{"compound": "ThOs", "space_group": "No. 221", "system": "(211) slab", "method": "DFT (PBE)", "γ_surf [J/m^2]": 1.01}